| formula | case | theory | shortest Ti–W distance between the molecule and the surface (Ti in the molecule, W in the surface) [Å] | shortest N–W distance between the molecule and the surface (N in the molecule, W in the surface) [Å] | Δd_max(Ti–N)/d0 upon adsorption [%] | net Bader charge of the adsorbed molecule [e] |
|---|---|---|---|---|---|---|
| clean (110) facet of W | tetrakis(dimethylamido)titanium adsorbed, surface cell area 1.13 nm² | r2SCAN+rVV10 | 2.88 | 2.23 | 11 | -0.54 |